Simulation summary

[r2SCAN meta-GGA] MgMn3Rh4 in Pmmm: largest spin moment within a sphere = 3.80 μB